Simulation summary

We ran DFT (PBEsol) on SrCaAgAs in F-43m, No. 216 and found that its polycrystalline longitudinal sound velocity is 4.002 km/s, its transverse elastic wave velocity in the polycrystal is 2.309 km/s and its Debye temperature ΘD from the average sound velocity is 260.8 K.
We ran DFT (PBEsol) on MgBe₃Se₄ in P-43m, No. 215 and found that its polycrystalline longitudinal sound velocity is 5.372 km/s, its transverse elastic wave velocity in the polycrystal is 2.929 km/s and its Debye temperature ΘD from the average sound velocity is 364.2 K.
When La2Co4SiGe3 in Amm2 is calculated with DFT (PBEsol) (remark: doubtful: it relaxed to a cell whose proportions differ from the given one's by over 8%), the polycrystalline longitudinal sound velocity is 5.307 km/s, the transverse elastic wave velocity in the polycrystal is 3.001 km/s and the Debye temperature ΘD from the average sound velocity is 391.8 K.
We ran DFT (PBEsol) on Ti₂MnVPt₄ in Cmmm, No. 65 (remark: doubtful) and found that its polycrystalline longitudinal sound velocity is 5.138 km/s, its transverse elastic wave velocity in the polycrystal is 2.840 km/s and its Debye temperature ΘD from the average sound velocity is 387.9 K.
We ran HSE06 hybrid DFT on ordered BeZn₁.₅Cd₀.₅Se₁.₅S₀.₅Te in P1, No. 1 and found that its polycrystalline longitudinal sound velocity is 4.429 km/s, its transverse elastic wave velocity in the polycrystal is 2.436 km/s and its Debye temperature ΘD from the average sound velocity is 284.2 K.
We ran DFT (PBEsol) on MnRuBi₄ in P2/m, No. 10 (remark: not the ground state) and found that its polycrystalline longitudinal sound velocity is 3.284 km/s, its transverse elastic wave velocity in the polycrystal is 1.830 km/s and its Debye temperature ΘD from the average sound velocity is 210.9 K.
We ran SevenNet-0 (machine-learned potential) on YAlF₆ in Fm-3m, No. 225 and found that its polycrystalline longitudinal sound velocity is 7.147 km/s, its transverse elastic wave velocity in the polycrystal is 3.789 km/s and its Debye temperature ΘD from the average sound velocity is 497.9 K.
We ran DFT (PBEsol) on PdPt₃Ge₄ in Pm, No. 6 and found that its polycrystalline longitudinal sound velocity is 4.377 km/s, its transverse elastic wave velocity in the polycrystal is 2.201 km/s and its Debye temperature ΘD from the average sound velocity is 291.1 K.
When Al₃InGa₂As₂P₄ in C2, No. 5 is calculated with PET-OMAD-S (machine-learned potential), the polycrystalline longitudinal sound velocity is 5.666 km/s, the transverse elastic wave velocity in the polycrystal is 3.127 km/s and the Debye temperature ΘD from the average sound velocity is 370.8 K.
When Y6PdPtAg4 in I4/mmm is calculated with DFT (PBEsol), the polycrystalline longitudinal sound velocity is 4.044 km/s, the transverse elastic wave velocity in the polycrystal is 2.029 km/s and the Debye temperature ΘD from the average sound velocity is 241.1 K.
When Sr2Mg2CdAgSn4 in C222 is calculated with DFT (PBEsol), the polycrystalline longitudinal sound velocity is 3.582 km/s, the transverse elastic wave velocity in the polycrystal is 1.874 km/s and the Debye temperature ΘD from the average sound velocity is 209.2 K.
When ordered CaInI₂.₅Cl₀.₅ in Amm2, No. 38 is calculated with DFT (PBEsol), the polycrystalline longitudinal sound velocity is 2.676 km/s, the transverse elastic wave velocity in the polycrystal is 1.446 km/s and the Debye temperature ΘD from the average sound velocity is 145.9 K.
When Zr3Pt in Pm-3n is calculated with SevenNet-0 (machine-learned potential), the polycrystalline longitudinal sound velocity is 3.787 km/s, the transverse elastic wave velocity in the polycrystal is 1.070 km/s and the Debye temperature ΘD from the average sound velocity is 133.0 K.
We ran SevenNet-0 (machine-learned potential) on Hf₃MoN in Pm-3m, No. 221 and found that its polycrystalline longitudinal sound velocity is 4.395 km/s, its transverse elastic wave velocity in the polycrystal is 1.857 km/s and its Debye temperature ΘD from the average sound velocity is 241.5 K.
We ran PET-MAD-S 1.6 (machine-learned potential) on NaSrP in F-43m, No. 216 and found that its polycrystalline longitudinal sound velocity is 4.796 km/s, its transverse elastic wave velocity in the polycrystal is 2.743 km/s and its Debye temperature ΘD from the average sound velocity is 295.2 K.
When Mo₆RhAg in Pm-3, No. 200 is calculated with PET-OMat-S (machine-learned potential), the polycrystalline longitudinal sound velocity is 5.440 km/s, the transverse elastic wave velocity in the polycrystal is 2.474 km/s and the Debye temperature ΘD from the average sound velocity is 331.6 K.
We ran PET-OMat-S (machine-learned potential) on PdAuIn₂ in Fm-3m, No. 225 and found that its polycrystalline longitudinal sound velocity is 3.188 km/s, its transverse elastic wave velocity in the polycrystal is 0.946 km/s and its Debye temperature ΘD from the average sound velocity is 119.5 K.
We ran DFT (PBEsol) on Al₃PAs₂ in Pmm2, No. 25 and found that its polycrystalline longitudinal sound velocity is 6.342 km/s, its transverse elastic wave velocity in the polycrystal is 3.554 km/s and its Debye temperature ΘD from the average sound velocity is 420.2 K.
We ran DFT (PBEsol) on Y₆P₃TeS₂ in C2/m, No. 12 and found that its polycrystalline longitudinal sound velocity is 5.676 km/s, its transverse elastic wave velocity in the polycrystal is 3.324 km/s and its Debye temperature ΘD from the average sound velocity is 388.5 K.
When Lu₄Pd₃PtBi₄ in P-43m, No. 215 is calculated with PET-OMat-S (machine-learned potential), the polycrystalline longitudinal sound velocity is 3.427 km/s, the transverse elastic wave velocity in the polycrystal is 1.852 km/s and the Debye temperature ΘD from the average sound velocity is 211.5 K.
We ran DFT (PBEsol) on ordered SrCaCdAsSb₀.₅P₀.₅ in Cm, No. 8 and found that its polycrystalline longitudinal sound velocity is 4.021 km/s, its transverse elastic wave velocity in the polycrystal is 2.335 km/s and its Debye temperature ΘD from the average sound velocity is 258.3 K.
We ran HISS on ordered Ga₀.₂₅Al₀.₇₅P₀.₇₅Sb₀.₂₅ in Cm, No. 8 and found that its polycrystalline longitudinal sound velocity is 6.571 km/s, its transverse elastic wave velocity in the polycrystal is 3.773 km/s and its Debye temperature ΘD from the average sound velocity is 443.8 K.
We ran PET-OMAD-S (machine-learned potential) on Sc₂RuIr in Fm-3m, No. 225 and found that its polycrystalline longitudinal sound velocity is 4.993 km/s, its transverse elastic wave velocity in the polycrystal is 2.665 km/s and its Debye temperature ΘD from the average sound velocity is 351.9 K.
We ran DFT (PBEsol) on La₃YSb₂Se₂ in Pm, No. 6 and found that its polycrystalline longitudinal sound velocity is 4.239 km/s, its transverse elastic wave velocity in the polycrystal is 2.367 km/s and its Debye temperature ΘD from the average sound velocity is 254.7 K.